Calculated properties

Task: estimate the DFT-r2SCAN result for slip by 1/3[2-1-10] on (0001) in SiC (space group P63mc) (4H polytype, in the shuffle set).
Answer: modulus of the Burgers vector for this slip 3.078 Å

Q: What does DFT-r2SCAN give for glide on (111) with slip vector 1/2[1-10] in BN (boron nitride) (space group F-43m) (shuffle-type slip, both in-plane axes elongated by 2%)?
A: The modulus of the Burgers vector for this slip is 2.604 Å.